DFT results

compound & system & functional & remark & result \\
\hline
*Rh(CH$_2$CHCH$_2$)$_3$ → *Rh(CH$_2$CHCH$_2$)$_2$(CH$_2$CHCH) + *H over Rh(111) & - & r²SCAN+rVV10//rev-vdW-DF2 & this method puts whole depositions too far uphill; the slab's lower magnetic state isn't used & ΔE$_r$ (each adsorbed species calculated separately) -2.00 eV \\
the reaction HCOOH* → COOH* + H* on Mo(321) precovered with 5.4 I per nm² & 1.11 nm² cell & RPBE//rev-vdW-DF2 & not checked against measurements; the layer rearranges into a higher form than its reference, and a lower one may exist & ΔE$_r$ (each adsorbed species calculated separately) -0.68 eV \\
Ge(100)-(2×1), with one H on each dimer atom & etch step (*Ge)2(*GeH)Ge• + Br2(g) → (*Ge)2(*GeH)GeBr + Br(g) (the dangling bond taking Br from Br2), 1.28 nm² cell & HSE06-D3(BJ)//r²SCAN+rVV10 & not checked against measurements; other bonds change too; without the halogen atom's spin-orbit coupling & E(separated products) − E(separated reactants) -1.17 eV; relative energy of the adsorbed product state (separated reactants = 0) -2.37 eV \\
reaction Ru(acac)2(CO)2* → Ru(acac)(CO)2* + acac* on Al-terminated RuAl(100) & acac: acetylacetonate & optB88-vdW//rev-vdW-DF2 & this method puts whole depositions too far uphill & ΔE$_r$ (each adsorbed species calculated separately) -1.50 eV \\
CH$_3$CH$_2$OH* → CH$_2$CH$_2$OH* + H* on Ir(111) with 1.9 hfac ligands per nm² preadsorbed & 1.61 nm² cell, hfac: hexafluoroacetylacetonate & RPBE//rev-vdW-DF2 & not checked against measurements & ΔE$_r$ (each adsorbed species calculated separately) 0.62 eV \\
reaction Me-amd* → CH3NC(CH3)NCH2* + H* on Ru(10-15) precovered with 17.7 Si per nm² & 1.35 nm² cell, Me-amd: N,N'-dimethylacetamidinate & optB88-vdW//rev-vdW-DF2 & not checked against measurements; the surface itself rearranges; the layer rearranges into a lower form than its reference; an adsorbed state may be short-lived; the layer is metastable & ΔE$_r$ (each adsorbed species calculated separately) -0.48 eV \\
the reaction Al(acac)I* → AlI* + acac* on Al-terminated NiAl(100) & acac: acetylacetonate & rev-vdW-DF2 & this method puts whole depositions too far uphill & ΔE$_r$ (each adsorbed species calculated separately) 0.03 eV \\
F-Si(100) surface (2×1, 1 F on each dimer atom) & etch step (*Si)2(*SiF)SiF → the surface without it + SiF2(g) (SiF2 leaving, with its neighbour's F; doped with As; As in place of a subsurface Si, two bonds from the site), 1.18 nm² cell & r²SCAN+rVV10 & this method missed its lab check on desorption; a state is metallic, and so sensitive to the k-mesh; for the first to leave a perfect terrace; for very heavy doping, and the dopant's effect is uncertain by about 0.1 eV & ΔE for the reaction giving separated products 4.32 eV \\
NH$_3$* + F* → NH$_2$* + HF* reaction on η2-phase CuAl(001) (Al/Cu-terminated, b < c < a) & - & r²SCAN+rVV10//rev-vdW-DF2 & not checked against measurements & ΔE$_r$ (each adsorbed species calculated separately) 1.48 eV \\
the reaction AlH(N(CH3)3)* → AlH* + N(CH3)3* on Al/Cu-terminated θ-CuAl2(101) & - & r²SCAN+rVV10//rev-vdW-DF2 & this method puts whole depositions too far uphill & ΔE$_r$ (each adsorbed species calculated separately) 0.16 eV \\
CoSi$_2$(110), Co/Si-terminated: cyclo[C(CH$_2$CH$_3$)(SiCl)CHCHCHCH]* → cyclo[C(CH$_2$CH$_3$)(Si)CHCHCHCH]* + Cl* & - & r²SCAN+rVV10//rev-vdW-DF2 & not checked against measurements & ΔE$_r$ (each adsorbed species calculated separately) -0.03 eV \\